## zinc-blende indium phosphide, C–C complex (C<sub>P</sub>–C<sub>P</sub>), charge +1, spin 1/2, about Cs symmetry, nucleus: P with 4 In at 2.55 to 2.57 Å, 2.55 Å from the atom with the most spin, mean of 2 alike
DD-PBE0 on HSE06 geometries results
remark: this charge is never the stable one
spin-up minus spin-down electron count in the atom's Voronoi cell: 0.042 electrons

## clean Nb(110), reaction WCl5 → WCl4* + Cl* (dissociative adsorption), surface supercell of 1.23 nm²
r2SCAN+rVV10 results
remark: not checked against measurements; other bonds change too
product energy referenced to the separated reactants: -8.76 eV

## titanium silicon carbide (Ti<sub>3</sub>SiC<sub>2</sub>) in P6<sub>3</sub>/mmc, V_Si–H complex, H adjacent to 3 Ti
RPBE on rescaled r2SCAN geometries results
remark: not checked against measurements
ZPE-uncorrected E<sub>bind</sub>(H_i–vacancy) with attraction taken as positive: 1.09 eV
E<sub>b</sub>(H–vacancy) for interstitial H (positive = bound, incl. r²SCAN ZPE): 1.01 eV

## Ti2N in P42/mnm, B migration by the interstitial mechanism, at the highest saddle for diffusion along [001], B next to 4 Ti and 4 N
r2SCAN results
d<sub>min</sub>(B-Ti): 2.09 angstrom
d<sub>min</sub>(B-N): 2.69 angstrom
shortest distance from B to any Ti site of the undistorted host lattice: 1.93 angstrom
B jump distance: 1.51 angstrom

## amorphous In-Ga-Zn oxide (In:Ga:Zn = 1:1:2), O atom (bonded to 1 In and 2 Zn; 2.90 Å from the defect) at an O vacancy (charge 0; the missing O was bonded to 2 Ga and 1 Zn; nearest metals Ga at 1.5 Å, Ga at 1.7 Å, Zn at 2.0 Å, Zn at 3.5 Å and Ga at 3.6 Å)
LAK on r2SCAN geometries results
remark: such values missed their lab check; a learned potential made the glass
¹⁷O C_Q: 3.28 MHz

## thermal ALD of Al3Sc on Al/Sc-terminated Al3Sc(111) from Sc(N(CH3)2)3, then Al(N(CH3)2)3, then H2, doses: 10 Pa for 2 s then 100 Pa for 10 s then 100 Pa for 10 s, with 5 s purges
a mean-field microkinetic model on rev-vdW-DF2 (worse than guessing on published processes) results
remark: this model missed its lab check; growth from the precursor alone may be false; the model has no sink for the precursor's carbon, so any that stays limits growth; saturation is unsure, as dense layers rebuild the surface; no growth of Al3Sc, with solid C favoured; that may be false, as this functional puts deposition too far uphill
net Al loading per cycle at T = 300 °C: 0.00 atoms/nm²
net Sc loading per cycle at T = 300 °C: 0.00 atoms/nm²
net Al loading per cycle at T = 400 °C: 0.27 atoms/nm²
net Sc loading per cycle at T = 400 °C: 0.00 atoms/nm²

## Ta in Im-3m, interstitial He, under 1 bar of He, if no compound forms
r2SCAN+rVV10 on rescaled r2SCAN geometries results
remark: not checked against measurements
log10 of the helium solubility (atoms per host atom) at 100 °C: -51.4
log10 of the helium solubility (atoms per host atom) at 400 °C: -30.9
log10 of the helium solubility (atoms per host atom) at 800 °C: -21.4

## oxygen vacancy with 2 incorporated hydrogen atoms near the interface of amorphous La<sub>2</sub>O<sub>3</sub> on amorphous HfO<sub>2</sub>, 0.5 Å from interface 1 on the amorphous HfO<sub>2</sub> side
HSE06 results
remark: one site in one model; the passivant doesn't stay bonded at the defect; its depth differs with its charge
spin-only total magnetic moment of the supercell, charge state +4: 0.00 Bohr magnetons

## H diffusion into the Si-terminated ZrSi<sub>2</sub>(021) surface, axes c < a < b, 1.6 H atoms/nm², from its most stable site up to 2.58 Å deep to that 2.58 to 5.16 Å deep
RPBE on rescaled rev-vdW-DF2 geometries results
remark: not checked against measurements
overall activation energy (no ZPE): 0.49 eV

## gaseous SbOCl, name: chlorooxoantimony
binary-encounter-Bethe (BEB) theory on G0W0 levels//ωB97X-D3(BJ) results
remark: not checked against measurements
12 eV total electron ionisation (EI) cross-section: 0.269 Å²
15 eV total electron ionisation (EI) cross-section: 1.59 Å²
20 eV total electron ionisation (EI) cross-section: 3.82 Å²
30 eV total electron ionisation (EI) cross-section: 6.73 Å²
50 eV total electron ionisation (EI) cross-section: 8.98 Å²
70 eV total electron ionisation (EI) cross-section: 9.37 Å²

## ZnTe in F-43m, Fe on Zn's site, neutral, 4 unpaired electrons, 1e20 defects/cm³
r2SCAN + T-matrix and Boltzmann transport results
remark: this method missed its lab check; leaves out scattering by the defect's spin or reorientation
average phonon-defect relaxation rate 1/τ at 0.5 THz, mass mismatch only: 0.00052 ns⁻¹
average phonon-defect relaxation rate 1/τ at 1 THz, mass mismatch only: 0.014 ns⁻¹
average phonon-defect relaxation rate 1/τ at 1.5 THz, mass mismatch only: 0.23 ns⁻¹
average phonon-defect relaxation rate 1/τ at 2 THz, mass mismatch only: 0.57 ns⁻¹

## Ti diffusion along the Σ13 (510)[001] symmetric tilt grain boundary in bcc Mo
r2SCAN results
remark: this method missed its lab check
energy change on segregation from the lowest-energy site in bulk Mo (negative if energetically favourable): -0.10 eV

## clean (0001) surface of hexagonal La<sub>2</sub>O<sub>3</sub>, Cl atom (in Cl2HSi; bonded to Si, and to La of the surface; one of 2 alike) of reacted SiHCl3 (split into Cl2HSi (on La and O) and Cl (on La)), coverage 0.83 × 10¹⁴ cm⁻²
r2SCAN ΔSCF on r2SCAN+rVV10 geometries results
remark: its lab check passed, but had no case like this; other products may be lower; a little less sure, as it converged slowly
Cl 2p3/2 BE (vs. E<sub>vac</sub> of the adsorbate-free surface, one-point calibration to experiment): 204.73 eV

## C6H6 adsorbed on Si/Ti-terminated C54-TiSi2(131) (axes a < b < c)
r2SCAN+rVV10//rev-vdW-DF2 results
remark: the same calculation in rev-vdW-DF2 missed its lab check
adsorption energy (negative values indicate binding): -1.47 eV
formation energy with CH<sub>4</sub>(g) and H<sub>2</sub>(g) as reference states: 5.80 eV

## copper (Cu) in Fm-3m, substitutional Mg-P pair (both on Cu sites), 108-site cell, d<sub>pair</sub> = 4.40 Å, site-to-site distance 4.37 Å, 2 host neighbors in common
PBEsol on rescaled r2SCAN geometries results
remark: the same calculation in r2SCAN missed its lab check on indium's pairs in Cu and Ag
binding energy E<sub>b</sub> (positive values indicate an attractive interaction): 0.002 eV

## amorphous InGaZnO_x (In/Ga/Zn molar ratio 5/1/6), Zn atom (bonded to 4 O; 2.93 Å from the defect) at interstitial H (charge -1; as a hydroxyl; nearest metals In at 2.6 Å, In at 2.6 Å, In at 2.6 Å, Ga at 2.7 Å and Zn at 2.9 Å)
r2SCAN results
remark: such values missed their lab check; a learned potential made the glass; it may ionize in a larger cell; metals trap two of the electrons, and in HSE06 such forms are almost never as stable as charge +1; includes a lasting rearrangement of the glass
⁶⁷Zn quadrupole coupling C_Q (eQV_zz/h): 25.5 MHz
EFG asymmetry parameter η: 0.50

## H segregated to the Σ3 (112)[1-10] coherent twin STGB in body-centred cubic W, solute in interstitial positions, 8.13 per nm² of boundary area
PBEsol + SOC + Landauer transport results
remark: the same calculation in r2SCAN missed its lab check on pure metals' clean boundaries; may not be converged
solute contribution to the specific grain boundary resistance: 0.010 fΩ m²
resistance-area product: 1.20 fΩ m²
mean electron reflectance: 48.4 %
specific Landauer conductance (per unit area): 0.4026 ×10¹⁵ S/m²

## the reaction SiCl* + H* → HCl* + Si* on Si-terminated tetragonal MoSi2(112) precovered with 14.5 O per nm², 1.24 nm² cell
harmonic transition-state theory on RPBE//rev-vdW-DF2 results
remark: the surface itself rearranges; the layer rearranges into a higher form than its reference, and a lower one may exist; the layer has a lower arrangement that the search missed; the barrier may be too high, as the path starts above the reactants' lowest state; may include a further rebuilding of the surface
log₁₀(k_−1/s⁻¹), reverse step, per site with θ = 1 for each reacting adsorbate, T = 300 °C: -6.8

## HfN in Fm-3m, P migration by the interstitial mechanism, at rest P takes a site of N and pushes that atom out, under 1 bar of P2, as if the solution stayed dilute and no compound formed
r2SCAN + harmonic transition-state theory results
remark: not checked against measurements; the small cell strains the interstitial, raising its energy; the small cell strains the saddle, raising its energy
log₁₀ of the permeability Φ (atoms m⁻¹ s⁻¹) at 100 °C: -96.8
log₁₀ of the permeability Φ (atoms m⁻¹ s⁻¹) at 400 °C: -45.7
log₁₀ of the permeability Φ (atoms m⁻¹ s⁻¹) at 800 °C: -21.9

## zinc-blende GaAs in F-43m, Ta on Ga's site, net spin 1 μB at charge +1 and 2 μB at charge 0
DD-r2SCAN results
charge-state transition level (+/0) referenced to the VBM: 0.51 eV
donor ionization energy (+/0): 0.84 eV

## amorphous indium gallium oxide with an atomic In:Ga ratio of 1:2, O atom (bonded to 2 In and 2 Ga at 1.86 to 2.19 Å), melt-quench model no. 7, without defects
r2SCAN with semicore states results
remark: such values missed their lab check; a learned potential made the glass
¹⁷O C_Q: -1.55 MHz

## luzonite-type Ga<sub>3</sub>AlAs<sub>4</sub>, interstitial Ni atom, alloy with ordered site occupancies
HSE06 results
remark: a lower state may be missing; this method missed its lab check
highest thermodynamically stable charge state: 1 e
lowest stable net charge: 0.00 e

## amorphous In-Zn oxide (In:Zn = 1:2), O atom (neighbours Zn at 1.92 Å (which has 3 O), Zn at 1.93 Å (4 O), Zn at 1.97 Å (4 O), Zn at 2.13 Å (5 O); 3.31 Å from the defect) at an O vacancy (charge +2; the missing O was bonded to 1 In and 3 Zn; nearest metals Zn at 2.3 Å, In at 2.4 Å, Zn at 2.8 Å, Zn at 2.9 Å and Zn at 3.0 Å)
HSE06 ΔSCF on r2SCAN geometries results
remark: not checked against measurements; a learned potential made the glass; without the cell's charged background, about 0.2 eV higher per unit of positive charge
O 1s BE shift vs. mean O BE of the defect-free film: 0.50 eV

## Ge dangling bond with mixed back-bonding (two Si, one Ge) near SiO<sub>2</sub>-covered relaxed Si<sub>0.5</sub>Ge<sub>0.5</sub>(001), 0.9 Å into the Si0.5Ge0.5 from interface 1, total charge 0, reaction: Ge-H + H2O → Ge-OH + H2
r2SCAN+rVV10 results
remark: one path at one site in one model; not checked against measurements
E<sub>a</sub>,fwd: 2.18 eV
reverse reaction barrier: 0.87 eV
ΔE<sub>rxn</sub>: 1.31 eV

## amorphous InGaZnO_x (In/Ga/Zn molar ratio 10/1/1), O atom (neighbours In at 2.13 Å (which has 6 O), In at 2.16 Å (6 O), In at 2.28 Å (6 O), In at 2.30 Å (6 O)), quenched sample no. 6, free of defects, convolved with a 1 eV broadening function, energies calibrated on the observed peak of ZnO
r2SCAN with a full core hole results
remark: such values missed their lab check; a learned potential made the glass
O K-edge onset energy (σ = 0.25 Mb): 531.44 eV
centre of gravity of the oxygen K-edge X-ray absorption spectrum over 528–548 eV: 538.09 eV
position of the 1st of 3 absorption peaks at the O K edge: 533.2 eV
E<sub>peak</sub> (O K-edge XAS, 2nd of 3 peaks): 537.9 eV
E<sub>peak</sub> (O K-edge absorption, peak 3 of 3): 539.8 eV

## β-phase Ga<sub>2</sub>O<sub>3</sub> (010) facet with a hydroxyl layer of 5.8 terminally bound and 5.8 bridge-bonded OH per nm², surface Ga atom (bonded to 5 O; 1.6 Å below the adsorbate-free surface's top heavy atom) beside the adsorbed product of the step O-H* + Si2Cl6 → O-Si(SiCl3)Cl2* + HCl (SiCl3 = trichlorosilyl), coverage 0.73 × 10¹⁴ cm⁻²
r2SCAN ΔSCF on r2SCAN+rVV10 geometries results
remark: its lab check passed, but had no case like this; the product may have lower forms
XPS chemical shift of Ga 2p3/2 from the substrate component: 0.33 eV
initial-state Ga 2p3/2 chemical shift referenced to the substrate signal: 0.24 eV
core-hole screening contribution to the Ga 2p3/2 BE shift relative to the substrate signal: 0.09 eV

## S transport along the coincidence interface of Ru(0001) with TiN(111), N-terminated, 16:13 coincidence cell, rotation angle 13.9°, TiN strained by 0.3% and 0.3%
r2SCAN results
remark: this method missed its lab check; an idealized interface
Q ∥ [2-1-10] (incl. any defect formation): 2.42 eV
Q ∥ [01-10] (incl. any defect formation): 2.42 eV
activation energy in the easiest direction minus the bulk value: -0.57 eV
activation enthalpy of s·δ·D<sub>gb</sub> relative to volume diffusion, lowest-energy direction: -2.45 eV

## reaction Ru(hfac)2(CO)2* → Ru(CF3C(O)CC(CF3)O)(hfac)(CO)2* + H* on Ru(0001) precovered with 5.0 O per nm², 1.59 nm² cell, hfac: hexafluoroacetylacetonate
r2SCAN+rVV10//rev-vdW-DF2 results
remark: the same calculation in rev-vdW-DF2 missed its lab check on clean surfaces' barriers; the barrier may be too high, as the path starts above the reactants' lowest state
activation barrier relative to the adsorbed reactant: 1.27 eV
coverage-induced shift of the transition-state energy from its clean-surface value, both relative to the gas phase: 1.29 eV

## monoclinic HfO2 in P21/c, Si on Hf's site next to W on Hf's site, charge -2, spin 1, about C1 symmetry
HSE06 results
remark: may be spin-contaminated
total spin population on the Hf atoms: 0.05 electrons
total spin population on the O atoms: 0.28 electrons
total spin population on the Si atoms: -0.60 electrons
total spin population on the W atoms: 2.27 electrons

## amorphous GeSe, reaction Ge-Se + HCl → Ge-Cl + H-Se of one molecule with one Ge-Se bond, at one 2.55 Å bond picked for a low transition state, with the attacked Ge bonded to 2 Se, and the leaving Se to 2 Ge at an angle of 107° to the bond
transition-state theory on r2SCAN+rVV10 results
remark: not checked against measurements; a learned potential made the glass; the attacked bond doesn't fully break; no tunnelling or back reaction
decadic logarithm of the kinetic prefactor in s⁻¹ with the zero-point vibrational term at 25 °C: 13.4
decadic logarithm of the rate coefficient in s⁻¹ for a molecule in the site neighbouring the bond at 400 °C: 11.0
log10(r/s⁻¹) for the per-bond rate r at 400 °C and an equilibrium gas pressure of 1 bar: 3.1
decadic logarithm of the kinetic prefactor in s⁻¹ with the zero-point vibrational term at 400 °C: 13.0
decadic logarithm of the rate coefficient in s⁻¹ for a molecule in the site neighbouring the bond at 900 °C: 11.7
log10(r/s⁻¹) for the per-bond rate r at 900 °C and an equilibrium gas pressure of 1 bar: 4.3

## dissociation of adsorbed SiH<sub>3</sub>Cl into adsorbed SiH<sub>3</sub> and adsorbed Cl on the Si-terminated (111) surface of NiSi<sub>2</sub> precovered with 9.5 Cl per nm², A = 1.15 nm²
rev-vdW-DF2 results
remark: this method missed its lab check on clean surfaces' barriers; the surface itself rearranges; the layer rearranges into a higher form than its reference, and a lower one may exist
activation barrier relative to the adsorbed reactant: 2.96 eV
reverse activation barrier from the separately adsorbed products: 1.77 eV
saddle-point energy with respect to the gaseous reactant: 2.71 eV

## calcium fluoride (CaF<sub>2</sub>) in Fm-3m, La–Na complex (La<sub>Ca</sub>–Na<sub>Ca</sub>), lowest-energy configuration for each charge state
r2SCAN results
remark: the supercell may bias an open shell's anisotropy; not checked against measurements
lowest diagonal component of the elastic dipole tensor in its principal axes, for charge state -1 and a Fermi level at the valence band edge (positive if it swells the crystal): 7.4 eV
intermediate principal component of the defect elastic dipole in charge state -1, Fermi energy at the valence-band maximum, positive for a defect that expands the host: 9.0 eV
P<sub>1</sub> in the -1 charge state for E<sub>F</sub> = E<sub>v</sub> (elastic dipole principal values ordered P<sub>1</sub> ≥ P<sub>2</sub> ≥ P<sub>3</sub>, positive for dilatation of the crystal): 9.9 eV